DFT results

r2SCAN+rVV10 predicts that the tetragonal CdZnTe₂(001) [zincblende (100)]/trigonal BaMg₂P₂(10-11) interface, coincidence cell 2 has an ideal work of separation of 0.830 J/m^2, a shortest interfacial contact distance of 2.36 Å and an interfacial dipole shift of 1.29 eV.